First-principles data

Formula & Space group & System & Functional & Result \\
\hline
K2AgSb & Cmcm & Zn substituting for Ag, 1 in 8 & r2SCAN & lattice constant a 10.50 Å; lattice constant b 8.374 Å; lattice constant c 6.246 Å; mean distance from the doped site to its 2 nearest neighbours 2.579 Å; change in volume per atom 0.100 % \\
Pb4CdTe5 & - & (100) film, about 8 Å thick ({322} on the underlying cubic axes) & PBEsol & lattice constant a 4.494 Å; lattice constant b 18.48 Å; mean distance to the nearest neighbour 2.918 Å; height between the outermost atoms 7.000 Å \\
Ca3Pt4Ga2 & C2/m, No. 12 & - & r2SCAN & lattice constant a 10.44 Å; lattice constant b 4.241 Å; lattice constant c 8.671 Å; density 9.157 g/cm³; mean distance to the nearest neighbour 2.689 Å; β of the conventional cell 100.8 ° \\
SrRhCoSi2 & I-4m2, No. 119 & - & r2SCAN & lattice constant a 4.022 Å; lattice constant c 10.67 Å; density 5.881 g/cm³; mean distance to the nearest neighbour 2.502 Å; shortest distance between two atoms 2.324 Å \\
TaAl6 & - & film, in (101) orientation,, ~8 Å thick ({771} of the parent cubic lattice) & PBEsol & lattice constant a 2.815 Å; lattice constant b 28.79 Å; mean distance to the nearest neighbour 2.742 Å; height between the outermost atoms 7.825 Å \\
Fe6Co2Pd3Ni & P4mm, No. 99 & Cr_Fe center (site 3 of 6), x_Cr = 16.7% & PBEsol & lattice constant a 2.618 Å; lattice constant c 20.99 Å; mean distance from the doped site to its 12 nearest neighbours 2.565 Å; change in volume per atom -1.049 % \\
Pd3Sn2S2 & I213 & N substituting for S, 1 in 8 & r2SCAN & lattice constant a 8.186 Å; mean distance from the doped site to its 3 nearest neighbours 2.045 Å; change in volume per atom -1.445 % \\
Ti5ZnSb2 & I4/mcm & - & r2SCAN & lattice constant a 10.43 Å; lattice constant c 5.171 Å; density 6.477 g/cm³; mean distance to the nearest neighbour 2.696 Å; shortest distance between two atoms 2.585 Å \\
La2Rh3PtP4 & C222, No. 21 & - & PBEsol & lattice constant a 5.911 Å; lattice constant b 5.926 Å; lattice constant c 9.537 Å \\
Ga7P3As3Sb & Cm & - & r2SCAN & lattice constant a 6.905 Å; lattice constant b 3.989 Å; lattice constant c 22.95 Å \\
Hf5In3 & P63/mcm, No. 193 & Ta_Hf center (8-fold site), substitution level 1/20 & r2SCAN & lattice constant a 8.393 Å; lattice constant c 5.751 Å; mean distance from the doped site to its 8 nearest neighbours 2.897 Å; change in volume per atom -0.782 % \\
Mg3Sn5O8 & P4mm & - & r2SCAN+rVV10 & lattice constant a 5.459 Å; lattice constant c 8.896 Å \\